First-principles data

r2SCAN+rVV10 predicts that a (0001)-oriented surface of Bi2Sn2Te5 (P-3m1, no. 164) has a surface energy per unit area of 0.1 J/m^2.

r2SCAN predicts that a (100)-oriented surface of YTh2Si2 (P4/mbm, no. 127) has a surface energy per unit area of 1.3 J/m^2.

r2SCAN gives a (041)-oriented surface of Mn3Al2B2 (Cmmm, no. 65) a surface energy per unit area of 1.9 J/m^2.

r2SCAN predicts that a (11-1)-oriented surface of Fe8Co2Ga (C2/m, no. 12) has a surface energy per unit area of 2.5 J/m^2.

r2SCAN gives a (104)-oriented surface of LaPdCuGa2 (P4/nmm, no. 129) a surface energy per unit area of 1.2 J/m^2.

r2SCAN predicts that the (10-11) surface of Pm2RhSi3 (P6/mmm) has a surface energy per unit area of 1.5 J/m^2.

r2SCAN gives a (510)-oriented surface of Fe3Sn4 (C2/m, no. 12) a surface energy per unit area of 1.0 J/m^2.

r2SCAN+rVV10 predicts that a (112)-oriented surface of Ca2Sb (I4/mmm, no. 139) has a surface energy per unit area of 0.8 J/m^2.

r2SCAN gives a (11-23)-oriented surface of NiAuSn (P63/mmc, no. 194) (no spin) (remark: perhaps lowered by a distortion) a surface energy per unit area of 0.0 J/m^2.

r2SCAN predicts that a (210)-oriented surface of Th2Ni2Pd (P4/mbm, no. 127) (no spin) has a surface energy per unit area of 1.4 J/m^2.

r2SCAN gives a (310)-oriented surface of La3Au3Bi4 (I-43d, no. 220) (remark: may be polar) a surface energy per unit area of 0.9 J/m^2.

r2SCAN+rVV10 gives a (10-13)-oriented surface of BiInTe (P-3m1, no. 164) (remark: perhaps lowered by a distortion) a surface energy per unit area of 0.5 J/m^2.

r2SCAN predicts that a (11-20)-oriented surface of FeGa (R-3m, no. 166) has a surface energy per unit area of 1.4 J/m^2.

r2SCAN gives a (01-12)-oriented surface of TiTaN (P3m1, no. 156) a surface energy per unit area of 2.9 J/m^2.

r2SCAN gives a (010)-oriented surface of NdMg2RuO6 (Pc, no. 7) a surface energy per unit area of 1.4 J/m^2.

r2SCAN gives a (114)-oriented surface of TiCr2Ni9 (I4/mmm, no. 139) a surface energy per unit area of 2.5 J/m^2.

PBEsol gives a (10-11)-oriented surface of Lu3AlO6 (R-3, no. 148) a surface energy per unit area of 1.5 J/m^2.

r2SCAN gives a (21-30)-oriented surface of Fe6Si2B (P-62m, no. 189) a surface energy per unit area of 2.4 J/m^2.

r2SCAN+rVV10 predicts that a (10-1)-oriented surface of CaSc2Te4 (P2/m, no. 10) (remark: may be polar) has a surface energy per unit area of 0.6 J/m^2.

r2SCAN gives a (11-1)-oriented surface of HfSi2O6 (C2/c, no. 15) a surface energy per unit area of 1.1 J/m^2.

r2SCAN gives a (11-20)-oriented surface of Zr5Sb4 (P63/mcm, no. 193) a surface energy per unit area of 1.0 J/m^2.

r2SCAN predicts that a (10-11)-oriented surface of Ho2Th (R-3m, no. 166) has a surface energy per unit area of 1.1 J/m^2.

r2SCAN predicts that a (001)-oriented surface of Pr4CoSn8 (Pmm2, no. 25) has a surface energy per unit area of 0.9 J/m^2.

r2SCAN predicts that a (100)-oriented surface of MnCo5 (Cmmm, no. 65) has a surface energy per unit area of 2.4 J/m^2.